uncovered Cu(100) vs. NH₂/NH-terminated amorphous Si₃N₄ (4.3 and 4.3 per nm² respectively), initial uptake of MoF6 with no inhibitor, p_precursor = 10 Pa / transition-state theory on r2SCAN+rVV10 (no better than guessing on published processes) (remark: this method missed its lab check on sticking probabilities; first steps on ideal surfaces, not a film's selectivity; one patch of a glass that a learned potential made; the slab has a lower form; this approach missed its lab check on selectivity; uptake on Cu(100) may be too high) / log10 of the ratio of the uptake rate on Cu(100) to that on Si₃N₄ at 250 °C: 0.2